DFT results

Within r2SCAN meta-GGA, orthorhombic CsPbBr3 (Pnma) is found to have a longest distance from Br to its first shell of neighbours of 3.241 Å.